fcc Al with a Σ19 (116)[1$\bar{1}$0] symmetric tilt grain boundary was studied in r2SCAN (remark: not checked against measurements; a lower structure may exist), where its work of separation relative to the crystal's relaxed free surfaces equals 1.64 J/m^2.
the Σ33 (714)[11-2] symmetric tilt grain boundary in diamond-cubic Si was studied in r2SCAN (remark: not checked against measurements; may depend on the cell's size), where its work of separation relative to the crystal's relaxed free surfaces equals 2.69 J/m^2.
Within r2SCAN, the Σ3 (774)/(558) ATGB with a [1$\bar{1}$0] tilt axis in bcc-W (remark: not checked against measurements) is found to have a work of separation relative to the crystal's relaxed free surfaces of 5.25 J/m^2 and an ideal work of cleavage of the bulk crystal on the GB planes of 7.77 J/m^2.